Calculated properties

| Crystal | Space group | Case | lab value | Method | Result |
|---|---|---|---|---|---|
| Ti6InSb2 | P-62m | - | - | DFT (PBEsol) | elastic tensor component C33 141.2 GPa; elastic tensor component C44 57.42 GPa; VRH Poisson's ratio 0.341; longitudinal acoustic velocity (polycrystalline average) 5.239 km s⁻¹; polycrystalline transverse sound velocity 2.573 km s⁻¹; θD from elastic constants 325.6 K |
| Cd₄Al₂AsPN₈ | Pm | - | - | PET-OMat-S (machine-learned potential) | average volume per atom 13 Å³/atom |
| hafnium silicide Hf₃Si₂ | P4/mbm | (001) plane strained biaxially by +1%, remaining dimensions unchanged | - | DFT (PBEsol) | lowest zone-center optical phonon frequency (negative if imaginary) 95.94 cm-1 |
| Ti-Zn-Ga compound Ti₃Zn₂Ga | P4/mmm | -1.5% (001) biaxial strain | - | r2SCAN meta-GGA | a 2.771 Å; cell length c 11.77 Å; volumetric mass density 6.319 g/cm3; mean distance to the closest neighbouring atom 2.769 Å; shortest bond length from Ti to its first coordination sphere 2.767 Å; d_max from Ti to its first coordination shell 2.781 Å |
| In₃GaP₃Bi | Cm | - | - | r2SCAN meta-GGA | E_f -0.2 eV/atom |
| Sr-Pb-Bi compound SrPb₂Bi | P4/mmm | +0.8% (110) biaxial strain | - | DFT (PBEsol) | mean Fermi speed 6.328 10⁵ m/s; E_strained − E_unstrained 0.998 meV atom⁻¹; average in-plane stress (tensile positive) 0.657 GPa |
| Nb-Mo-Al compound NbMoAl | Imma | - | - | PET-OMat-S (machine-learned potential) | lowest zone-center optical phonon frequency (negative if imaginary) 97.28 cm-1 |
| Ta-Au-Al compound TaAu₂Al | P6₃/mmc | - | - | PET-OMat-S (machine-learned potential) | average volume per atom 18 Å³/atom |
| lithium rhodium sulfide LiRhS₂ | P3̄m1 | strained +3% in shear between [0001] and [11̄00] | - | r2SCAN+D3(BJ) | ε(0) 16 |
| barium strontium calcium selenide BaSr₂CaSe₄ | Cmmm | -0.75% (010) biaxial strain | - | PET-OMAD-S (machine-learned potential) | average volume per atom 30 Å³/atom |
| CaTiSiO₅ (calcium titanium silicate) | C2/c | - | CaTiSiO5 (P21/c): formation enthalpy = -2601.4 kJ/mol (298.15 K) | r2SCAN meta-GGA | E_f -3.3 eV/atom |
| H₄GeNCl₃ | R3 | at 0.5 GPa | - | vdW-DF2 | lowest zone-center optical phonon frequency (negative if imaginary) 62.30 cm-1 |
| ScZnGa2 | R-3m | - | - | PET-MAD-S 1.6 (machine-learned potential) | elastic tensor component C44 40.54 GPa; VRH Poisson's ratio 0.317; longitudinal acoustic velocity (polycrystalline average) 4.670 km s⁻¹; polycrystalline transverse sound velocity 2.416 km s⁻¹; θD from elastic constants 309.1 K |
| Au₂CuSbSe₄ | I4̄2m | - | - | PET-MAD-S 1.6 (machine-learned potential) | E_f 0.0 eV/atom |
| In2GaAl2P3Sb2 | Cm | - | - | r2SCAN+D3(BJ) | calculated energy band gap 0.7 eV |
| SiSn | P-6m2 | +2% biaxial strain in the (0001) plane, other dimensions held | - | WC | E_strained − E_unstrained 9.692 meV atom⁻¹; average in-plane stress (tensile positive) 2.762 GPa |